First-principles data

DFT-r2SCAN predicts that a neutral Li vacancy in LiCd2GaS4 in I-42m (32-atom cell) has a calculated largest gap near EF of 2.348 eV and a calculated HOMO-LUMO gap of 0.000 eV. DFT-HSE06 gives a neutral vacancy on the Sr sublattice (site 1 of 2) in InLaSr2Te4 in P2/m (calculated in a cell of 32 atoms) (remark: doubtful: the moment doesn't fit the electron count, so bands are partly filled on this k-mesh) a calculated largest gap near EF of 0.219 eV, a calculated HOMO-LUMO gap of 0.000 eV, a net μ_spin per cell of 1 Bohr magnetons and a maximum atom-resolved spin moment of 0.128 Bohr magnetons. DFT-PBEsol gives Pb7Se5Te2 in C2/m a calculated largest gap near EF of 0.290 eV and a calculated HOMO-LUMO gap of 0.290 eV. DFT-HSE06 gives a neutral La antisite on the Ba site in La2BaO4 in Cmcm (calculated in a cell of 28 atoms) a calculated largest gap near EF of 3.667 eV and a calculated HOMO-LUMO gap of 0.000 eV. DFT-r2SCAN gives Cl substituting for As (site 3 of 4) in ZnAs2 in P21/c (1 in 16) a calculated largest gap near EF of 0.589 eV and a calculated HOMO-LUMO gap of 0.589 eV. In experiments on undoped ZnAs2 (P21/c), the band gap is 0.9 eV (298 K). SCAN+rVV10 gives a neutral Zn-on-Al antisite in Zn2CrAl3O8 in R-3m (28-atom cell) a calculated largest gap near EF of 2.770 eV and a calculated HOMO-LUMO gap of 0.000 eV. DFT-HSE06 gives a Sc substitutional on Ag in tetragonal GaAgS2 (1 out of 16) (remark: doubtful: a hybrid seldom loses a moment, so this one has probably kept a false state from its start) a calculated largest gap near EF of 1.762 eV, a net μ_spin per cell of 0.000 Bohr magnetons and a maximum atom-resolved spin moment of 0.548 Bohr magnetons. In the lab, undoped GaAgS2 (I-42d) shows a band gap of 2.7 eV. DFT-PBEsol predicts that Zn2HgS3 in R3m has a calculated largest gap near EF of 0.691 eV and a calculated HOMO-LUMO gap of 0.691 eV. DFT-r2SCAN gives Y substituting for Bi in rhombohedral Bi2Se3 in R-3m (1 in 14) a calculated largest gap near EF of 0.942 eV and a calculated HOMO-LUMO gap of 0.942 eV. In the lab, undoped Bi2Se3 (tetradymite, R-3m) shows a band gap of 0.27 eV (298 K). B1WC gives a Rb substitutional on K in CuKO in I4/mmm (1 out of 12) a calculated largest gap near EF of 2.733 eV and a calculated HOMO-LUMO gap of 2.733 eV. r²SCAN+SOC predicts that a Pb substitutional on Al (site 1 of 5) in Al5In2As6Sb in Cm (1 out of 10) has a calculated largest gap near EF of 0.387 eV and a calculated HOMO-LUMO gap of 0.000 eV. DFT (LDA) gives a neutral vacancy on the Cl sublattice (1-fold site) in MnCl4 in P2/c (calculated in a cell of 30 atoms) a calculated largest gap near EF of 0.544 eV and a calculated HOMO-LUMO gap of 0.544 eV.